compound	space group	system	method	remark	result
3C-SiC	-	substitutional Al on the Si site, -1 charge state, 1 × 10²⁰ defects per cm³, excluding phonon scattering by free carriers	HSE06 (partly with r2SCAN force constants) + T-matrix and Boltzmann transport	the same calculation in r2SCAN missed its lab check on dopants that give free carriers; the defect's scattering is probably a little low	avg. phonon-defect scattering rate (ΔIFC only, f = 2 THz) 0.012 ns⁻¹; avg. phonon-defect scattering rate (ΔIFC only, f = 3 THz) 0.060 ns⁻¹; avg. phonon-defect scattering rate (ΔIFC only, f = 4 THz) 0.22 ns⁻¹; avg. phonon-defect scattering rate (ΔIFC only, f = 6 THz) 2.1 ns⁻¹; avg. phonon-defect scattering rate (ΔIFC only, f = 8 THz) 17 ns⁻¹; avg. phonon-defect scattering rate (ΔIFC only, f = 12 THz) 23 ns⁻¹
elementary step CH3C(O)CHCCHCH* + O* → CH3C(O)CHCCHC* + OH* on Ir(111)	-	-	RPBE//rev-vdW-DF2	-	barrier height from the separately adsorbed reactants 1.33 eV
a-InGaZnO4 (low density, 5.24 g/cc)	-	O atom (bonded to 3 In; 3.81 Å from the defect) at an O vacancy holding one H (charge +1; as H on metal; the missing O was bonded to 1 In, 1 Ga and 1 Zn; nearest metals Zn at 1.9 Å, In at 2.2 Å, Zn at 2.7 Å, Ga at 2.9 Å and In at 3.2 Å)	r2SCAN	not checked against measurements; a learned potential made the glass; without the cell's charged background, about 0.2 eV higher per unit of positive charge; with the core hole its sign may differ	O 1s BE shift (initial state only) vs. mean O BE of the defect-free film -0.69 eV; defect-induced initial-state shift in the O 1s binding energy of the same atom 0.05 eV
otherwise clean AlN(11-20)	-	reaction NH2* → NH* + H* (decomposition of an adsorbed fragment; the group's H moves to a surface N atom that is three or more bonds from its site, and its N atom bonds to a surface Al atom that is two bonds from its site) at two bonded surface atoms (Al-NH2 and N-H), A_cell = 1.07 nm²	transition-state theory on HSE06-D3(BJ)//r2SCAN+rVV10	r2SCAN+rVV10 missed its lab check on barriers	log₁₀(k/s⁻¹) for barrier crossing at 1100 °C 6.3; log₁₀(k/s⁻¹) for barrier crossing at 1350 °C 7.3; log₁₀(k/s⁻¹) for barrier crossing at 1600 °C 8.0
reaction cyclo[C(C(C)(CH))CHCHCCHCH]* → CHCHC(C(C)(CH))CHCHC* on Ru(10-11)	-	-	RPBE//rev-vdW-DF2	-	activation energy from the adsorbed reactant 1.06 eV
alpha-quartz SiO2	P3221	substitutional As on the Si site, charge -1, atom: As with 4 O at 1.83 to 1.94 Å, part of the defect	r2SCAN	-	As Bader charge q (ground state) 1.86 e
aqueous Si-Si bond oxidation reaction SiH2(OH)-SiH2F + H2O2 (cluster model of silicon)	-	explicit solvation by 3 extra waters, 1 molar etchant, oxidation in more than one elementary step	PBE0-D3(BJ)/SMD//B3LYP-D4	this method missed its lab check	Gibbs free energy barrier at 25 °C (largest rise from the reactants or any preceding minimum) 51.7 kJ mol⁻¹; log10 of the Eyring rate constant per bond (s⁻¹) at 25 °C and 1 M etchant 3.7
Ru3Sn7	Im-3m	after r2SCAN structural relaxation	LAK + Boltzmann transport with a constant relaxation time	the same calculation in r2SCAN missed its lab check on Hall coefficients for a constant mean free path	ordinary Hall coefficient R_0 in the weak-field limit at 295 K (negative for electron-like carriers) 7.22 ×10⁻¹⁰ m³/C